First-principles data

With at 0 K, r2SCAN, we obtain for CaTa2Si4O14 [Pmc2_1] a largest clamped electro-optic coefficient of 18.72 pm/V, a maximum clamped electro-optic figure of merit n³r of 103.4 pm/V and a maximum clamped n³r/ε (ε along the applied field) of 2.15 pm/V.
Calculations on NaSi2As3 [Cc] with at 0 K, r2SCAN yield a largest clamped electro-optic coefficient of 19.64 pm/V, a maximum clamped electro-optic figure of merit n³r of 818.8 pm/V and a maximum clamped n³r/ε (ε along the applied field) of 52.96 pm/V.
Calculations on Ag2TaNbO6 [R3] with at 0 K, r2SCAN yield a largest clamped electro-optic coefficient of 49.60 pm/V, a maximum clamped electro-optic figure of merit n³r of 717.6 pm/V and a maximum clamped n³r/ε (ε along the applied field) of 10.50 pm/V.
With at 0 K, r2SCAN, we obtain for CaGaTiN3 [Cc] a largest clamped electro-optic coefficient of 4.49 pm/V, a maximum clamped n³r/ε (ε along the applied field) of 4.66 pm/V and a maximum clamped electro-optic figure of merit n³r of 62.9 pm/V.
With at 0 K, r2SCAN, we obtain for LaY2Si6N11 [P4bm] a largest clamped electro-optic coefficient of 2.03 pm/V, a largest n³r at constant strain of 22.4 pm/V and a best-direction ratio of clamped n³r to the dielectric constant along the field of 2.05 pm/V.